First-principles data

Compound, Space group, System, Theory, Remark, ω_max(Γ) [cm-1]
rhombohedral HfZn₂GeO₆, R3, -, SevenNet-0 (machine-learned potential), without LO-TO splitting, 719
Heusler TiFe2Sn, Fm-3m, "-1.5% biaxial strain in the (001) plane, other dimensions held", DFT-PBEsol, without LO-TO splitting, 290
Li2AuGa, F-43m, at 5 GPa, DFT-r2SCAN, doubtful; without LO-TO splitting, 427
α-Al₃Y, -, ε_biax = -3.6% in the (0001) plane, DFT (LDA), without LO-TO splitting, 321
FeCo2Ni, P4/mmm, -, EAM (force field), without LO-TO splitting, 310
rhombohedral PdFe, R3̄m, -, EAM (force field), without LO-TO splitting, 245
tetragonal ZrLaKO₄, P4/nmm, fixed KLaTiO₄ cell, DFT-PBEsol, without LO-TO splitting, 818
trigonal ordered Cd₀.₅Zn₀.₅Se₀.₅Te₀.₅, P3m1, -, DFT-r2SCAN, without LO-TO splitting, 183